MoCl3 bound to the (001) face of β-Mo2N terminated by both molybdenum and nitrogen / rev-vdW-DF2 (remark: some starts fell apart, so it may be short-lived) / shortest Mo(adsorbate)–Mo(surface) bond length 2.31 Å / nearest surface Mo distance from adsorbate Cl 2.42 Å / longest intra-adsorbate Mo-Cl bond length 2.92 Å
Mo(CH3C(CH2)(CH3)N)((CH3)3CN) adsorbed on Mo(110) / rev-vdW-DF2 (remark: a ligand is bound by another atom than usual) / shortest Mo(adsorbate)–Mo(surface) bond length 2.40 Å / nearest surface Mo distance from adsorbate C 2.29 Å / nearest surface Mo distance from adsorbate H 2.08 Å / nearest surface Mo distance from adsorbate N 2.07 Å / r(C–H) within the adsorbate 1.14 Å / d_max(C-C) within the adsorbate 1.55 Å